First-principles data

SnI2O6F2 in P21, neutral I vacancy (site 2 of 2), 44-atom cell / RS-DDH / calculated gap between filled and empty levels: 4.299 eV / net spin moment of the cell: 1 μB / largest spin moment on one atom: 0.351 μB
Hf2S3(010) in C2/m, slab thickness = 15.9 Å / r2SCAN / surface energy: 0.8 J/m2
La2AgF8 in C2/m, Ca substituting for La, 1 in 6 / optB88-vdW / density of states within about 0.4 eV of the Fermi level: 0.216 states/eV per atom
Ca2AgIn, (100) film, about 10 Å thick ({110} on the underlying cubic axes), with La for the outermost Ca / AM05 / work function: 2.2 eV
Sc10As3Se3 in P-62m, neutral V_Se, periodic cell with 32 atoms / MS-PBEl / density of states within about 0.4 eV of the Fermi level: 0.785 states/eV per atom
BaRh2In(10-10) in R-3m, slab thickness = 8.0 Å / BEEF-vdW / work function: 3.5 eV
BaAu2InBi in I-4m2, (100) surface, 7.0 Å film / PBEsol / work function: 3.7 eV
Cs2KMoF6 in Fm-3m, neutral Cs_i, periodic cell with 30 atoms / N12 / net spin moment of the cell: 8 μB / largest spin moment on one atom: 2.490 μB
ZrW2O8, As substituting for O (1-fold site) in a sheet, 1 in 24 / HSE12s (remark: doubtful) / electron affinity: 5.9 eV
BaCaPtAl in R3m, Sr_Ba, substituted fraction x = 1/7 / MS1 (remark: doubtful: it includes the strain energy of another functional's geometry) / substitution energy: -0.1 eV
NbMo2S2Se4 in Cm, sheet, 2 layers / LDA / work function: 5.8 eV
IrGe2 in C2/m, neutral V_Ir, periodic cell with 36 atoms / r2SCAN / density of states within about 0.4 eV of the Fermi level: 0.319 states/eV per atom